Calculated properties

| compound | space group | case | functional | remark | result |
|---|---|---|---|---|---|
| amorphous Si44O66 (SiOₓ, x = 1.5) | - | reaction Si-O + HCl → Si-Cl + H-O of one molecule with one Si-O bond, one site picked for a low-lying product, d(Si–O) = 1.63 Å, ∠Si–O–Si = 153°, attacked Si bound to 4 O, leaving O to 2 Si | r²SCAN+rVV10 | this method missed its lab check on reaction energies; the glass is a bond-switching model | reaction free energy (25 °C, 1 bar of each gas) 0.33 eV; reaction free energy (400 °C, 1 bar of each gas) 0.90 eV; reaction free energy (900 °C, 1 bar of each gas) 1.63 eV |
| amorphous multicomponent oxide with In, Ga and Zn cations in a mole ratio of 1:2:1 | - | Zn atom (bonded to 4 O at 1.94 to 2.08 Å) (the lower in coupling of 2 such), quenched, defect-free, sample ID 7 | r2SCAN meta-GGA | such values missed their lab check; a learned potential made the glass | nuclear quadrupole coupling constant C_Q of ⁶⁷Zn 14.9 MHz; quadrupolar asymmetry 0.41 |
| polar orthorhombic (Pca21) ZrO2 with Ge on 3.12% of the cation sites and Ti on 3.12% of the cation sites | - | cell relaxed to zero stress, single Zr30GeTiO64 SQS, all units switched together via the tetragonal structure | DFT (PBEsol) | the same calculation in r2SCAN+rVV10 missed its lab check; real films switch at far lower fields | forward-switching intrinsic Ec, from the steepest gradient of the energy–polarization path 7.4 MV/cm; intrinsic Ec from the steepest slope of the path (backward) 8.1 MV/cm |
| CdSe | P63mc | As on Se's site at the I2 stacking fault on (0001), charge -1, relative to its site in the bulk on the polar fault's lower-energy side | PBEsol on rescaled r²SCAN geometries (VASP) | not checked against measurements; uncertain by about 0.01 eV from the potential step across the fault | E_site (cubic stacking, 0.4 Å from the fault midplane toward the anion face) 0.011 eV; relative energy of the site with local cubic stacking 3.1 Å from the fault midplane on the cation-face side -0.004 eV |
| reaction MoCp2Cl2* → MoCpCl2* + (Cp)* on Mo(110) precovered with 14.3 Zn per nm² | - | lateral cell area: 1.75 nm² | RPBE//rev-vdW-DF2 | the path may rise further; only an estimate, as no saddle converged | transition-state energy relative to the adsorbed reactant 1.76 eV; TS energy vs. gas-phase reactant 1.74 eV |
| reaction Al(CH3)3Cl* + TiCl3* → Al(CH3)2Cl* + Ti(CH3)Cl3* on the Al-terminated Al3Ti(110) surface | - | - | harmonic transition-state theory on RPBE//rev-vdW-DF2 | the path's real top is probably higher; only an estimate, as no saddle converged | log10 of the forward rate coefficient in s⁻¹ per surface site at 200 °C, for unit coverages of the reactants 11.5; log10 of the forward rate coefficient in s⁻¹ per surface site at 300 °C, for unit coverages of the reactants 11.6; log10 of the forward rate coefficient in s⁻¹ per surface site at 400 °C, for unit coverages of the reactants 11.7 |
| reaction SiH2Cl2* → SiHCl2* + H* on Si-terminated PtSi(011) (axes b < a < c) precovered with 5.1 F per nm² | - | lateral cell area: 1.58 nm² | rev-vdW-DF2 | - | silicon-hydrogen distance in the activated complex (bond being broken) 1.80 Å; magnitude of the imaginary vibrational wavenumber at the saddle point, slab kept rigid 114 cm⁻¹; Q_ads^TS (Bader, net) 0.25 e; ZPVE correction to the forward barrier height -0.04 eV |
| atomic N adsorbed on Si-terminated NbSi2(10-12) precovered with 3.9 Si per nm² | - | lateral cell area: 1.53 nm² | optB88-vdW//rev-vdW-DF2 | the same calculation in rev-vdW-DF2 missed its lab check on clean surfaces; the surface itself rearranges; the search may have missed a lower arrangement of the layer | formation energy relative to NH3(g) and H2(g) -0.37 eV; change in adsorbate binding energy from the clean surface (positive = weakened, negative = strengthened) 0.16 eV |
| polar orthorhombic (Pca21) Hf0.5Zr0.5O2 with Er on 6.25% of the cation sites and compensating vacancies on 1.56% of the O sites | - | (001) film at 0% biaxial strain, one quasi-random Hf15Zr15Er2O63 cell, uniform polarization reversal through the tetragonal structure | r²SCAN+rVV10 | not checked against measurements | ferroelectric switching barrier 47.3 meV per formula unit; energy of the switched state relative to the initial state, with the dopant sites unchanged 14.6 meV per formula unit; spontaneous polarisation along c, taken as half the switched charge 48.9 μC cm⁻² |
| ruthenium silicide RuSi | Pm-3m, #221 | compressive loading in the [111] direction, uniaxial stress state | r2SCAN meta-GGA | - | stiffness of the softest long-wavelength acoustic mode at 8% compressive strain 99.3 GPa; stiffness of the softest long-wavelength acoustic mode at 10% compressive strain 94.4 GPa |
| the gas-phase oxidative addition Ir(C2H4)Cp + HBr → IrH(C2H4)CpBr | - | - | r²SCAN-D4//ωB97X-D3(BJ) | the same calculation in ωB97M-V missed its lab check on transition metals' reaction enthalpies | enthalpy of reaction at 298 K -217.0 kJ mol⁻¹ |
| single Pd atom adsorbed on monolayer 1T-HfS2 | - | - | transition-state theory on r²SCAN+rVV10 | this method missed its lab check on barriers | rate constant k_hop(25 °C) per path, easiest direction 21 s⁻¹; rate constant k_hop(100 °C) per path, easiest direction 3600 s⁻¹; rate constant k_hop(250 °C) per path, easiest direction 1.3e+06 s⁻¹; rate constant k_hop(400 °C) per path, easiest direction 3.4e+07 s⁻¹ |
| MoO2Br2(ads) → MoO2Br(ads) + Br(ads) on Mo3Si(110) (Si termination, Mo precoverage 17.7 nm⁻²) | - | lateral cell area: 1.35 nm² | RPBE//rev-vdW-DF2 | the clean surface's value is doubtful | ΔΔE_TS (covered − clean, each vs. gas phase) -4.64 eV |
| HfSiO4 | I4_1/amd, #141 | Sb_Hf, charge -2, spin 1/2, about D2d symmetry, nucleus: Si with 4 O at 1.61 to 1.63 Å, 3.66 Å from the atom with the most spin, mean of 4 alike | PBEsol on HSE06 geometries | this charge is never the stable one | local spin population from Voronoi analysis 0.001 electrons |
| the aqueous cleavage of the Si-Si bond of Si(SiH3)F2-SiH3 (a cluster model of silicon) by F⁻ | - | 4 further explicit waters, etchant at 1 mol/L, associative path | LC-ωPBE-D3(BJ)/SMD//B3LYP-D4 | this method missed its lab check | G(reactant complex) − G(separated reactants) at 25 °C 25.4 kJ mol⁻¹; ΔG of the first intermediate (adduct) vs. separated reactants at 25 °C -6.5 kJ mol⁻¹; ΔG(separated reactants → Int2) at 25 °C, with the bond cleaved and a new substituent on the central atom 68.5 kJ mol⁻¹; ΔG of TS3 vs. separated reactants (Si-O bond forming, 2 H transfers, 25 °C) 64.1 kJ mol⁻¹; relative free energy of the product complex (PC) at 25 °C, with the sum of the isolated reactants set to zero -121.5 kJ mol⁻¹ |
| titanium nitride TiN | Fm-3m, #225 | vacancy-assisted Sb migration, on the Ti sublattice, in a pair with one Ti vacancy | r2SCAN meta-GGA | not checked against measurements | solute–vacancy binding enthalpy at 0 K (positive when the pair is bound) 0.37 eV |
| Mg-doped m-HfO2 (space group P21/c), 3.12 cat.% Mg, with 1.56% compensating and 1.56% uncompensated vacancies on the O sites | - | zero stress, one Hf31MgO62 special quasirandom structure (SQS) | HSE06 hybrid DFT | not checked against measurements | shortest edge length of the pseudo-cubic unit cell 5.128 Å; intermediate-length cell edge in the pseudocubic setting 5.164 Å; longest pseudocubic axis 5.294 Å |
| otherwise clean AlAs(001)-c(4×4)β | - | reaction CH3* → CH3(g) (desorption of a radical) at a surface As atom, a neighbouring As bears nothing, the dimer is the middle one of its block, 1.28 nm² cell | r²SCAN+rVV10 | not checked against measurements | calculated desorption energy 1.20 eV |
| the gas-phase ligand exchange Rh(CH3)F5 + Al(CH3)3 → Rh(CH3)2F4 + Al(CH3)2F | - | - | PW6B95-D3(BJ)//ωB97X-D3(BJ) | not checked against measurements; a species has a lower, rearranged form; a far lower saddle may exist; a species is a high-lying quartet, not what would really form | ΔH≠ at T = 298 K, quartet spin surface, step 2 of 2, relative to separated reactants -380.5 kJ mol⁻¹ |
| adsorbate-free hexagonal La2O3(0001) | - | band of the antisymmetric C-H stretch of CH3 bonded to Si (the lower in wavenumber of 2 such; 5 modes per cell) at the reacting site after the step SiMe3(NMe2) → SiMe3* + NMe2*, A_cell = 1.2 nm² | DFT (PBEsol) | not checked against measurements; the product may have lower forms; rough, from few k-points | sum of the two in-plane components of the infrared intensity per cell 15 km/mol |
| SiF3-NHSi(OH)3 + H3PO4 reaction in water (Si–N bond breaking, silicon nitride cluster model) | - | microsolvated by 3 extra waters, 1 mol/L etchant, associative route | ωB97M-V/C-PCM//B3LYP-D4 | this method missed its lab check | ΔG(TS4) vs. separated reactants (H transfer, 25 °C) -17.5 kJ mol⁻¹; ΔG(INT4) vs. separated reactants (adduct, 25 °C) -25.3 kJ mol⁻¹; relative free energy ΔG of the Si–N bond-breaking transition state TS5 at 25 °C (separated reactants taken as zero) 0.1 kJ mol⁻¹; relative free energy of the product complex (PC) at 25 °C, with the sum of the isolated reactants set to zero -41.9 kJ mol⁻¹ |
| added Ca atom in a-Zn2SiO4 | - | mean of per-cell minimum-energy sites | DD-PBE0 on r²SCAN geometries | not checked against measurements; a learned potential made the glass; a charge between them is left out, as it didn't stay on the guest | (2+/0) charge transition level above the VBM 4.51 eV |
| ZrO2 with an amorphous structure | - | reaction Zr-O + HBr → Zr-Br + H-O of one molecule with one Zr-O bond, lowest obtained in a survey of bonds of the same type | r²SCAN+rVV10 | this method missed its lab check on reaction energies; a learned potential made the glass; the search is unsure in glasses with a metal; the attacked bond doesn't fully break | reaction energy ΔE referenced to the isolated molecule and the bare glass, negative if favorable -0.49 eV |
| aqueous [As(C2O4)2(OH)2]⁻ ion | - | octahedral, singlet, ligand bound by 4 carboxyl O; ligand, in any protonation state: oxalate | B3LYP-D4/C-PCM with no outer waters | - | O–H bond length of the H with the most positive partial charge 0.973 Å; zero-point vibrational energy (ZPVE) 217.1 kJ mol⁻¹; number of atoms coordinated to As 6 |
| bare bixbyite In2O3(111) | - | N atom (bonded to 2 C and Hf, and to In of the surface; one of 2 alike) of intact adsorbed Hf(NMe2)4, coverage 0.56 per nm² | HSE06 ΔSCF on r²SCAN+rVV10 geometries | not checked against measurements | N 1s binding energy minus that of N bonded to 2 C and one Hf in Hf(NMe2)4 gas 0.78 eV |
| N vacancy near the interface of SiO2 on Si3N4 (model 2) | - | 0.0 Å into the a-Si3N4 from interface 1 | TASK | one site in one model; one charge is only metastable; the glass itself may hold the carrier; the defect moves or rebonds away from this site; its rebonding leaves an atom further out short of a bond; the same calculation in HSE06 missed its lab check | defect level (+2/+1) above EV of a-Si3N4 -0.61 eV |
| layered hexagonal phase of ZnO with a cobalt cation fraction of 8.33%, constrained to stay flat | - | zero stress, one Zn44Co4O48 special quasirandom structure (SQS) | r²SCAN+rVV10 | not checked against measurements | a-axis lattice constant 3.414 Å; c-axis lattice parameter 4.436 Å |
| amorphous InGaZnO4 of low density (5.53 g/cm³) | - | O atom (bonded to 1 Ga and 3 Zn; 3.76 Å from the defect) at interstitial H (charge +1; as a hydroxyl; nearest metals Ga at 2.3 Å, Zn at 2.4 Å, Zn at 2.5 Å, Zn at 2.5 Å and Ga at 2.9 Å) | HSE06 on r²SCAN geometries | such values missed their lab check; a learned potential made the glass | C_Q(¹⁷O) 2.54 MHz |
| unfunctionalized GaN(10-10) | - | ordered monolayer of the phosphonic acid C12H11O3P (R-PO(OH)2 → RPO3H* + H*, R = biphenyl-4-yl, H* on a surface anion), Γ = 3.04 molecules nm⁻², 1/cell | BEEF-vdW on rev-vdW-DF2 geometries | not checked against measurements; protons moved, so the layer isn't quite the equation's product | energy of reaction per attached molecule starting from the unfunctionalised substrate and the gas (negative if downhill) -5.35 eV |
| beta-Ga2O3 | C2/m, #12 | H_i-Ca_Ga complex, global-minimum configuration found for each charge state | DD-r²SCAN | not checked against measurements | minimum principal component of the elastic dipole tensor for q = 0 (positive = expansive) 10.6 eV; intermediate principal elastic dipole component, charge 0 (sign convention: positive = expansive) 18.2 eV; highest principal component of the elastic dipole tensor, P_max (charge state 0, positive for expansion of the host) 18.9 eV |
| rutile GeO2 | P4_2/mnm, #136 | Ru_Ge, charge 0, spin 1, about D2h symmetry, nucleus: O with 2 Ge at 1.86 to 1.90 Å and 1 Ru at 1.95 Å, 1.95 Å from the atom with the most spin, mean of 4 alike | r²SCAN on HSE06 geometries | - | electric quadrupole interaction constant eQV_zz/h of O-17 6.23 MHz; local spin population from Voronoi analysis 0.085 electrons |
| antiparallel bilayer of CdI2-type ZnCl2 on HfS2 in AbC CbA stacking | - | stacking sequence read from the bottom up, capital letters denote anions, lattice-matched by strain | optB86b-vdW | not checked against measurements | total energy minus that of the AbC AcB-stacked structure 59.32 meV per unit cell; vertical distance between the nearest atomic planes of adjacent layers 3.558 Å; change in electrostatic potential from the bottom vacuum to the top vacuum 100.2 mV |